First-principles data

1. zinc-blende GaP (F-43m), P vacancy: r2SCAN meta-GGA (remark: v_P can rearrange into a lower defect) metastable ε(+3/+2) − Ev -0.07 eV, metastable ε(+2/+1) − Ev -0.16 eV, metastable ε(+1/0) − Ev 0.98 eV, metastable ε(0/-1) − Ev 0.77 eV, metastable ε(-1/-2) − Ev 1.75 eV
2. tetragonal In2TeSe4 (#87), small electron polaron: r2SCAN+rVV10 (remark: no self-trapped carrier was found) trapping energy E_trap 0.00 eV